First-principles data

Crystal; Case; Theory; Remark; QCC C_Q for Zn-67 [MHz]
InGaZnO4 in a low-density amorphous state at 5.24 g/cm³; Zn atom (bonded to 4 O at 1.87 to 2.02 Å), non-defective cell, melt-quench realization 3; LAK on r2SCAN geometries; "such values missed their lab check; a learned potential made the glass"; 30.4